First-principles data

With hybrid DFT (HSE06), we obtain for the Ag4Zn2Ga5 (1 1 0) surface (C2/m, monoclinic) (thickness t = 8.7 Å) a vacuum work function of 4.16 eV.
With hybrid DFT (HSE06), we obtain for the Ru3Ga2Al (0 1 0) surface (Cmmm, orthorhombic) (thickness t = 12.7 Å) a vacuum work function of 4.68 eV.
Calculations on the HfCrAl4 (0 0 1) surface (Pmma, orthorhombic) (thickness t = 19.7 Å) with HSE12 (remark: doubtful) yield a vacuum work function of 4.14 eV.
Calculations on a film, in (001) orientation, of La3Y2Au3 (film thickness ~11 Å, plane indexed on the ordered lattice) with MS-B86bl yield a vacuum work function of 2.82 eV.
With vdW-DF3-opt2, we obtain for the Ti3Nb2Ru5 (1 0 1) surface (P4/mmm, tetragonal) (thickness t = 9.0 Å) a vacuum work function of 4.28 eV.
With DFT-PBEsol, we obtain for the (110) surface of Ta5Mo4Pt (P4/mmm) (4.6 Å film) a vacuum work function of 4.61 eV.
Calculations on the (100) surface of Ba4Sr2Ca3 (C2/m) (9.4 Å film) with DFT-PBEsol yield a vacuum work function of 2.39 eV.
Calculations on the LaAg3Zn2 (10-10) surface (P63/mmc, hexagonal) (thickness t = 11.8 Å) with vdW-DF-C09 yield a vacuum work function of 3.51 eV.
Calculations on the W4Mn (1 0 0) surface (I4/m, tetragonal) (thickness t = 6.9 Å) with HISS yield a vacuum work function of 4.10 eV.
Calculations on the (110) surface of NiZn13 (C2/m) (12.0 Å film) with HISS yield a vacuum work function of 4.55 eV.
With HISS, we obtain for the RhCu5 (1 1 0) surface (P4/mmm, tetragonal) (thickness t = 11.0 Å) a vacuum work function of 4.62 eV.
Calculations on the TiNiSi-type TiPtGe (0 1 0) surface (thickness t = 3.9 Å) with hybrid DFT (HSE06) yield a vacuum work function of 4.38 eV.
Calculations on a film, in (10-10) orientation, of TiCoGe (~10 Å thick, indexed on the ordered crystal's axes, outermost Co replaced by Pd) with DFT (r2SCAN) yield a vacuum work function of 4.77 eV.
With SOGGA, we obtain for the TaNi7As2 (1 0 0) surface (I4/mmm, tetragonal) (thickness t = 5.5 Å) a vacuum work function of 4.56 eV.
With DFT (r2SCAN), we obtain for the ZrCo2P2 (1 0 0) surface (I4/mmm, tetragonal) (thickness t = 5.5 Å) (remark: doubtful) a vacuum work function of 4.51 eV.
With DFT-PBEsol, we obtain for the (100) surface of YAuCuSi2 (I-4m2) (12.1 Å film) a vacuum work function of 4.27 eV.